AgP2S6Sb (space group P2_1, No. 4) | HSE06 hybrid DFT | calculated band gap: 2.53 eV